Simulation summary

At the DFT (r2SCAN) level, a Ga atom (bonded to 4 O; 3.29 Å from the defect) at interstitial H (charge -1; as H on metal; nearest metals Ga at 1.8 Å, In at 1.8 Å, In at 2.9 Å, Ga at 3.0 Å and Ga at 3.3 Å) in In-Ga-O in the amorphous phase (In:Ga at. ratio 2:1) (remark: not checked against measurements; a learned potential made the glass; usually not the lowest form at this charge; without the cell's charged background, about 0.2 eV higher per unit of positive charge; with the core hole its sign may differ) shows a Ga 1s XPS binding energy shift (initial-state approximation) referenced to the mean of all Ga sites in the defect-free film of -0.11 eV and an initial-state Ga 1s core-level shift (CLS) from the same atom's binding energy in the pristine structure of -0.01 eV.
At the LAK on r²SCAN geometries level, an H atom (neighbours In at 2.00 Å (which has 5 O), In at 2.03 Å (4 O); nearest O at 2.47 and 2.49 Å) at interstitial H (charge -1; as H on metal; nearest metals In at 2.0 Å, In at 2.0 Å, In at 2.6 Å, In at 2.8 Å and In at 3.4 Å) in amorphous In2O3 (remark: such values missed their lab check, which had only other elements; a learned potential made the glass; usually not the lowest form at this charge) shows a ²H quadrupolar coupling constant (C_Q) of 0.045 MHz and an asymmetry parameter of the nuclear quadrupole interaction of 0.15.
At the r²SCAN ΔSCF on r²SCAN+rVV10 geometries level, a Si atom (bonded to 2 H and 2 N, and to Co of the surface) of intact adsorbed SiH2(NMe2)2 on bare CoSi2(111) slab whose topmost trilayer is Si–Co–Si (adsorbate coverage of 0.91 per nm²) (remark: its lab check passed, but had no case like this; partly dissociated, with a bond stretched by over 18%) shows a Si 2p3/2 core-level binding energy relative to EF (calibrated against one experimental peak) of 99.90 eV, a Si 2p3/2 core-level shift with respect to the substrate line of 0.51 eV, a Si 2p3/2 initial-state shift vs. the substrate line of -0.18 eV and a Si 2p3/2 XPS shift due to final-state effects, measured from the substrate's own peak of 0.69 eV.
At the ωB97M-V//ωB97X-D3(BJ) level, the SiBr2I + F⁻ channel of DEA to gaseous SiFBr2I (remark: not checked against measurements) shows an Eth (thermochemical, 0 K) of 3.01 eV.
According to r²SCAN + harmonic transition-state theory, interstitial O diffusion in iridium in Fm-3m, no. 225 (remark: this method missed its lab check on diffusivities; most of the impurity would be trapped at vacancies, so a measured diffusivity would be lower) has a log₁₀[D(100 °C)/(m² s⁻¹)] of -40.2, a log₁₀[D(400 °C)/(m² s⁻¹)] of -25.0, a log₁₀[D(800 °C)/(m² s⁻¹)] of -18.0, a diffusion activation energy Q (from the slope of the Arrhenius plot at 400 °C) of 2.53 eV and a log₁₀[D₀/(m² s⁻¹)] at 400 °C of -6.1.
At the HISS + one-dimensional multiphonon theory with HSE06 coupling level, a complex of substitutional Sn on the Hf site and an O vacancy defect in m-hafnium(IV) oxide (O sublattice position coordinated by 3 Hf atoms, mean separation 2.08 Å, total spin magnetization 1 μB (charge state -1), 0 μB (charge state -2)) (remark: such values missed their lab check badly, and real capture can be far faster) shows an electron capture cross section by direct multiphonon emission at 300 K for the defect in charge state -1 of 1.4e-16 cm².
At the binary-encounter-Bethe (BEB) theory on Hartree-Fock orbitals with an ωB97M-V threshold level, gaseous Mn2(CO)10 (name: dimanganese decacarbonyl) (remark: not checked against measurements; its ionization threshold is unsure; Hartree-Fock's electronic state may differ from DFT's) shows a Maxwellian electron-impact ionization rate coefficient at Te = 2 eV of 4.7e-16 m³/s, a Maxwellian electron-impact ionization rate coefficient at Te = 3 eV of 3.2e-15 m³/s, a Maxwellian electron-impact ionization rate coefficient at Te = 5 eV of 2.2e-14 m³/s and a Maxwellian electron-impact ionization rate coefficient at Te = 10 eV of 1.4e-13 m³/s.
At the r²SCAN + harmonic transition-state theory level, V_O defect in the interface region of a-Al2O3 on a-InGaZn4O7 (0.7 Å into the amorphous Al2O3 from interface 1, total charge +1, reaction: H in the O vacancy → the vacancy + H on a nearby anion) (remark: one path at one site in one model; the products have a lower arrangement; only H's modes are counted; no tunnelling; not checked against measurements) shows a kH/kD for the reverse reaction at 125 °C of 4.1 and a kH/kD for the reverse reaction at 400 °C of 2.3.
According to r²SCAN+rVV10, RuO4 adsorbed on a full inhibitor layer of pyridine (bound by pyridine → C5H4N* + ½ H2; 4.5 per nm²), less one molecule per cell, on bare TiN(100) (1.78 nm² cell) (remark: its electronic state is in doubt) has a closest O···Ti contact, O of the molecule to Ti of the surface of 1.81 Å, a z-position of the precursor Ru relative to the top heavy atom of the undisturbed layer of -2.1 Å and a net Bader charge of the adsorbed molecule of -2.23 e.
According to DFT (LDA), R-stacked bilayer WS2 sliding from the AbA BcB to the AbA CaC configuration (under +1% biaxial strain, stacking listed bottom to top, anions in uppercase) (remark: not checked against measurements; the LDA lacks long-range dispersion) has an interlayer adhesion energy of 12.27 meV/Å^2.
At the HSE06 + transition-state theory with a kT/h prefactor level, an O vacancy in the near-interface region of amorphous Al2O3 on (001)-oriented bixbyite In2O3 (4.8 Å into the bixbyite In2O3 from interface 2, total charge 0, reaction: the O vacancy + H2 → 2 H on its cations) (remark: one path at one site in one model; not checked against measurements) shows a log10(kf/s⁻¹) with zero-point energy correction at 125 °C of 6.0, a log10(kf/s⁻¹) with zero-point energy correction at 400 °C of 9.1, a zero-point-corrected log10 of the reverse reaction rate in s⁻¹ at 125 °C of -5.2 and a zero-point-corrected log10 of the reverse reaction rate in s⁻¹ at 400 °C of 2.4.
According to DD-RSH-CAM, P on Al's site in YAG (Y3Al5O12) in Ia-3d (on the 24d site with 4 O neighbours at a mean 1.77 Å) has a minimum P–O interatomic distance in charge state +2 of 1.53 Å, a P off-site displacement, q = +2 of 0.00 Å, a minimum P–O interatomic distance in charge state 0 of 1.57 Å and a P off-site displacement, q = 0 of 1.07 Å.